r²SCAN+rVV10 run on bare Ru(0001), reaction Hf(MeCp)2Me(OMe) → Hf(MeCp)2(OMe)* + Me* (Hf(MeCp)2Me(OMe) = methoxo(methyl)bis(methylcyclopentadienyl)hafnium) at a full inhibitor layer of butylphosphonic acid (bound by BuPO3H2 → PC4H10O3* + ½ H2; 5.7 per nm²), less one molecule per cell,, 1.57 nm² cell (remark: not checked against measurements; a surface atom is drawn up, over an unknown barrier; from a constrained structure, not a true saddle; the reference layer relaxed to a lower form) finished: transition-state energy (relative to the separated reactants) = 6.86 eV, activation barrier (from the adsorbed state) = 7.61 eV, shift of the transition-state energy by the inhibitor (inhibited less uninhibited surface, each at its best site) = 8.57 eV
PBEsol ΔSCF on r²SCAN+rVV10 geometries run on bare Si(100) slab with p(2×2) dimer buckling, C atom (bonded to O and Mo; C-O 1.14 Å, C-Mo 2.11 Å; one of 2 alike) of intact adsorbed Mo(CO)6, coverage 0.85 per nm² (remark: its lab check passed, but had no case like this; at best metastable, as a reacted form is lower; less sure, as electrons probably drifted into a level that the hole pulls down) finished: core-level C 1s binding energy (from the vacuum level of the adsorbate-free surface, calibrated to one measured line) = 292.31 eV
one-shot HSE06 on r²SCAN+rVV10 orbitals and geometries run on freestanding (100)-oriented HfO2 thin film 6 cation layers thick, cut from the ferroelectric orthorhombic Pca2_1 phase, polar axis c, with 2 H2O taken up on each face per 25 Å² cell (remark: not checked against measurements; sensitive to the arrangement of H; the k-mesh can miss a band edge) finished: ionisation energy (mean of both faces) = 7.10 eV, electron affinity (mean of both faces) = 0.78 eV, calculated band gap (counting any surface states) = 6.33 eV
B2GP-PLYP-D3(BJ)//ωB97X-D3(BJ) run on gas-phase dissociative electron attachment e⁻ + OsMe3 → OsMe2 + CH3⁻ (remark: not checked against measurements) finished: thermochemical threshold energy at 0 K = 2.67 eV
r²SCAN+rVV10 run on (111)-oriented bixbyite In2O3 fluorinated to 3.4 bridging F per nm² and then covered with 2.3 adsorbed HF per nm², 1.78 nm² cell (remark: a rebuilt layer, which a real surface needn't reach; from a provisional projection) finished: mean ICOHP of the intact back bonds to In before the modification (surface O bonded to 1 H of the added atoms) = -4.17 eV, mean ICOHP of the intact back bonds to In after the modification (surface O bonded to 1 H of the added atoms) = -3.57 eV
LAK on r²SCAN geometries run on amorphous InGaZnO4 of low density (5.24 g/cm³), O atom (bonded to 2 In and 1 Zn; 3.01 Å from the defect) at interstitial H (charge -1; as H on metal; nearest metals Zn at 1.6 Å, Zn at 1.7 Å, In at 3.3 Å, Zn at 3.4 Å and Zn at 3.4 Å) (remark: such values missed their lab check; a learned potential made the glass; usually not the lowest form at this charge) finished: quadrupole coupling C_Q of ¹⁷O = 4.25 MHz
r²SCAN+rVV10 run on hydrogen-free a-SiOC containing 9 at.% carbon (Si42C10O64 cell), reaction Si-C + H2 → Si-H + H-C of one molecule with one Si-C bond, at one 1.89 Å bond picked as typical, with the attacked Si bonded to 3 O and 1 C, and the leaving C to 4 Si at angles of 107°, 114° and 117° to the bond, before the molecule comes (remark: the glass is a bond-switching model) finished: Bader charge of the attacked Si = 3.14 e, Bader charge of the leaving C = -2.74 e
RPBE//rev-vdW-DF2 run on CH3NH2/NiAl(110) with mixed Al/Ni termination (remark: the same calculation in rev-vdW-DF2 missed its lab check on binding energies) finished: harmonic free energy of adsorption at 10 Pa (200 °C) = 0.73 eV, harmonic free energy of adsorption at 10 Pa (300 °C) = 0.97 eV, harmonic free energy of adsorption at 10 Pa (400 °C) = 1.21 eV
HSE06 + Boltzmann transport with a constant mean free path run on Cu4CaP2 (space group No. 136), r2SCAN structure (remark: not checked against measurements) finished: transverse orbital magnetoresistance Δρ/ρ (averaged over three axes, with field times mean free path at 100 T nm) = 1.4 %, transverse orbital magnetoresistance Δρ/ρ (averaged over three axes, with field times mean free path at 1000 T nm) = 48 %, longitudinal orbital magnetoresistance Δρ/ρ (averaged over three axes, with field times mean free path at 100 T nm) = 0.79 %, longitudinal orbital magnetoresistance Δρ/ρ (averaged over three axes, with field times mean free path at 1000 T nm) = 19 %
hybrid DFT (HSE06) run on quartz (SiO2) (space group No. 154), iridium substituting for silicon, charge -3, spin 1, about C1 symmetry, nucleus: O with 2 Si at 1.58 to 1.68 Å, 3.23 Å from the atom with the most spin (remark: the ground state is unsure) finished: net p spin on the atom (in its PAW sphere) = 0.008 electrons
PBE0-D3(BJ)//ωB97X-D3(BJ) run on formation of the AlI⁺/Cl⁻ ion pair in electron collisions with free AlClI molecules (remark: not checked against measurements) finished: thermochemical threshold energy at 0 K = 8.30 eV
rev-vdW-DF2 run on 1,2,4-triazole adsorbed on W(110), with half a layer of O in threefold hollows (2×1), coverage 0.88 per nm², reacted: split into C2H2N3 (on W) and H (on W), 1 C-H bond opened (remark: not checked against measurements; other products may be lower) finished: reactive adsorption energy from the gas (negative if exothermic) = -1.94 eV
r²SCAN+rVV10 run on bilayer heterojunction with a SnSe2 top layer and a polar CuInP2Se6 bottom layer, √3×√3 on 1×1 cells, rotated by 30°, the polar layer strained to fit, the polar layer's dipole away from SnSe2, which lies on its side without the Cu (remark: not checked against measurements) finished: interlayer binding energy = 15.41 meV/Å², interlayer spacing between the facing atomic planes = 3.190 Å, electrostatic potential step (vacuum above minus below) = -0.452 V, electron transfer from the polar layer to SnSe2 = 3.10 ×10¹² cm⁻²
DFT (PBEsol) run on structurally amorphous Rh65C35, melt-quenched (remark: some light atoms bonded to each other; a learned potential made the glass) finished: density = 9.96 g/cm³
RPBE on rescaled rev-vdW-DF2 geometries run on Ru_Si defect in the topmost plane of the Si-terminated (011) surface of IrSi, axes b < a < c (remark: the same calculation in rev-vdW-DF2 missed its lab check on pure metals; reference state: a whole plane shifted sideways, so it may depend on the slab's size) finished: segregation energy (from the like site 4.5 Å deep, negative if this site is favored) = -0.27 eV
optB88-vdW//r²SCAN+rVV10 run on clean (100) surface of TiN, reaction iPrOH → OiPr* + H* (by O-H scission, with the H going to the surface's N; iPrOH = isopropanol), 1.16 nm² cell (remark: not checked against measurements; its electronic state is in doubt) finished: reaction energy (from the separated reactants to the adsorbed products) = -0.81 eV